{"formula": "NaMnI4", "sg": "C2/m", "xc": "r2SCAN+U+rVV10", "nearest neighbours (Mn–I) [Å]": 2.74, "nearest neighbours (Na–I) [Å]": 3.10}
{"formula": "Mn3Sc3Se8", "sg": "R-3m", "xc": "DFT-r2SCAN", "largest spin moment within a sphere [μB]": 4.24}
{"formula": "Ba2MgAg4In3", "sg": "P-4m2", "xc": "DFT-r2SCAN", "mean Bader basin volume (Ba) [Å³]": 28.9, "mean Bader basin volume (Mg) [Å³]": 10.4, "mean Bader basin volume (Ag) [Å³]": 29.5, "mean Bader basin volume (In) [Å³]": 27.6}
{"formula": "FeNi6Pd", "sg": "P-6m2", "xc": "DFT-r2SCAN", "field gradient Vzz (Fe) [×10²¹ V/m²]": 0.12, "field gradient's asymmetry (Fe)": 0.00}
{"formula": "Ni8GaAs2", "sg": "C2/m", "xc": "DFT-r2SCAN", "mean Bader basin volume (Ni) [Å³]": 10.9, "mean Bader basin volume (Ga) [Å³]": 11.7, "mean Bader basin volume (As) [Å³]": 14.2}
{"formula": "SnSbAs", "sg": "P3m1", "xc": "r2SCAN+rVV10", "volume [Å³ per atom]": 25.3}
{"formula": "Pd3Zn", "sg": "P63/mmc", "xc": "DFT-r2SCAN", "mean Bader charge (Pd) [e]": -0.19, "mean Bader charge (Zn) [e]": 0.57}
{"formula": "La3Ir7Zn2", "sg": "R-3m", "xc": "DFT-r2SCAN", "states at the Fermi level [per eV per atom]": 0.39}
{"formula": "Zr3Al", "sg": "Pmmn", "xc": "DFT-r2SCAN", "colour CIELAB (L*)": 80, "colour CIELAB (a*)": 1, "colour CIELAB (b*)": 1, "colour CIELAB (C*)": 1}
{"formula": "Sr5Pd3", "sg": "I4/mcm", "xc": "DFT-r2SCAN", "volume [Å³ per atom]": 31.3}
{"formula": "BaZrAs2", "sg": "R3m", "xc": "r2SCAN+rVV10", "reflectance (450 nm) [%]": 32, "reflectance (550 nm) [%]": 28, "reflectance (633 nm) [%]": 37, "reflectance (650 nm) [%]": 40}
{"formula": "Ca3NiPd2Pt6", "sg": "R-3m", "xc": "DFT-r2SCAN", "nearest neighbours (Ni–Pt) [Å]": 2.56, "nearest neighbours (Pd–Pt) [Å]": 2.72, "nearest neighbours (Ca–Pt) [Å]": 3.02, "nearest neighbours (Ca–Pd) [Å]": 3.09}
{"formula": "Tl2SmErS4", "sg": "P2/m", "xc": "r2SCAN+rVV10", "electron density of states mass [m_e]": 1.3, "effective density of conduction states at 300 K [per cm³]": 3.7e+19, "distance to the next conduction band [eV]": 0.01, "hole mass [m_e]": 0.36, "hole density of states mass [m_e]": 0.39, "effective density of valence states at 300 K [per cm³]": 6.2e+18}
{"formula": "PtSeCl", "sg": "P42/mmc", "xc": "DFT-r2SCAN", "reflectance (450 nm) [%]": 46, "reflectance (550 nm) [%]": 51, "reflectance (633 nm) [%]": 50, "reflectance (650 nm) [%]": 50}
{"formula": "silver yttrium double molybdate", "sg": "C2/m", "xc": "DFT-r2SCAN", "formation energy [eV per atom]": -2.32}
{"formula": "TiPd8In2", "sg": "C2/m", "xc": "DFT-r2SCAN", "mean Bader charge (Ti) [e]": 1.60, "mean Bader charge (Pd) [e]": -0.38, "mean Bader charge (In) [e]": 0.73}